DFT results

EuHg (Pm-3m), neutral Hg vacancy, 32-atom cell, Hg-rich; r²SCAN; energy of formation 1.50 eV
In2Ga3P5 (C2), neutral P interstitial, 30-atom cell; LDA (remark: doubtful: the moment doesn't fit the electron count, so bands are partly filled on this k-mesh); net magnetic moment of the simulation cell (spin only) 0.852 Bohr magnetons; largest local spin magnetic moment μ_spin 0.324 Bohr magnetons